At the r2SCAN+rVV10 level, Zr$_{3}$GeO$_{8}$(101) (I$\bar{4}$2m) grown on BaSiN$_{2}$(010) (Cmce) shows a work of interfacial separation of 0.881 J/m^2, a shortest interfacial contact distance of 2.30 Å and an interface dipole Δ of 1.98 eV.

At the r2SCAN+rVV10 level, CuTe(001) (Pmmn) grown on ZnO(10$\bar{1}$0) (P6$_{3}$mc) (remark: this method failed a lab check: work of separation) shows a work of interfacial separation of 0.469 J/m^2.